PET-OMat-S (machine-learned potential) run on V3As2Se3 in P-62m, +4.5% shear strain between [0001] and [1-100] (remark: not the ground state) finished: ΔE vs. the undeformed cell = 1.633 meV/atom, τ = 0.690 GPa
PET-OMat-S (machine-learned potential) run on trigonal ordered ZnS0.5Se0.5 in P3m1, (0001)-plane biaxial strain: -1% finished: volume per atom = 21.6 Å^3/atom